DFT results

* orthorhombic-I ZrO2 in Pbca: DFT (PBEsol) relative energy (fluorite-type polymorph taken as zero) -38.76 meV per atom
* rutile HfO2 in P42/mnm: DFT (PBEsol) (remark: doubtful) relative energy (fluorite-type polymorph taken as zero) -18.34 meV per atom